- Ge3S2BrCl [Cm, #8]: DFT-HSE06 calculated band gap 1.25 eV
- Sc3GaN4 [C2/m, #12]: DFT-PBEsol calculated band gap 0.51 eV
- ScInS2 [P63/mmc, #194]: DFT-HSE06 calculated band gap 0.94 eV
- monoclinic GaTe, uniaxial strain ε = +1.5% along [010]: HSE06+D3(BJ) calculated band gap 1.52 eV; vs experiment: unstrained GaTe (layered, C2/m): band gap = 1.66 eV (300 K)
- Cu2AuIn2 [P3m1, #156], in the Ni2AuIn2 lattice: DFT-PBEsol calculated band gap 0.00 eV
- Ga2Sb2SeSTe4 [P2/m]: HSE06+D3(BJ) calculated band gap 0.00 eV
- Si3CSn2 [Imm2, #44], +1.5% equibiaxial strain in (100), other strain components zero: SCAN calculated band gap 0.00 eV
- Cs3RbAg2Bi2 [Pm, #6]: TASK calculated band gap 2.13 eV